Computed values

r2SCAN+rVV10 predicts that the band of the antisymmetric Si-O stretch of O bonded to two Si (one mode per cell) at the reacting site after the step O-H* + Si(nPr)Cl3 → O-SiCl3* + C3H8 on Q³ α-cristobalite SiO₂(101) surface (4.9 SiOH nm⁻²) (simulation cell of 1.6 nm²) (remark: not checked against measurements; the product may have lower forms) has an infrared band strength per cell for out-of-plane polarisation of 340 km/mol. r2SCAN+rVV10 gives the band of the antisymmetric Si-Cl stretch of Cl bonded to Si (one mode per cell) at the reacting site after the step SiCl2(g) → SiCl2* (at the two atoms of one dimer (bare Ge and bare Ge)) on otherwise hydrogen-saturated 2×1 silicon (001) surface (simulation cell of 2.4 nm²) (remark: not checked against measurements; this method's intensities are noisy on Si and Ge, and weak ones by twofold or more; the product may have lower forms) an infrared band strength per cell for out-of-plane polarisation of 0.0 km/mol. r2SCAN+rVV10 predicts that the band of the symmetric N-H stretch of weakly hydrogen-bonded NH2 bonded to Hf and Si (one mode per cell) at the reacting site before the step N-HfCl3* + NH3 → N-HfCl2(NH2)* + HCl (earlier: HfCl4 binds at N-H and loses Cl as HCl) on β-phase Si₃N₄ (0001) surface with areal densities of 6.0 NH₂/nm² and 6.0 NH/nm² (simulation cell of 1.5 nm²) (remark: not checked against measurements) has an infrared band strength per cell for out-of-plane polarisation of 0.0 km/mol. r2SCAN+rVV10 predicts that the band of the O-H stretch of OH bonded to two Al (one mode per cell) at the reacting site before the step O-H* + O-MoF5* → (O)2MoF4* + HF (earlier: MoF6 binds at O-H and loses F as HF) on hydroxyl-covered (0001) face of alpha-Al₂O₃ with 15.3 bridged OH groups/nm² (simulation cell of 1.4 nm²) (remark: not checked against measurements) has an infrared band strength per cell for out-of-plane polarisation of 14 km/mol. r2SCAN+rVV10 predicts that the band of the skeletal bend at CH bonded to two C (mixed with the C-C stretch of CH bonded to two C; bend of CH bonded to two C; the highest in wavenumber of 3 such; one mode per cell) at the reacting site after the step OH* + aniline → NHPh* + H2O on hydroxylated m-HfO₂(1̄11) with 2.3 terminal and 2.3 bridging OH groups per nm² (simulation cell of 1.3 nm²) (remark: not checked against measurements; the product may have lower forms) has an infrared band strength per cell for out-of-plane polarisation of 4.2 km/mol.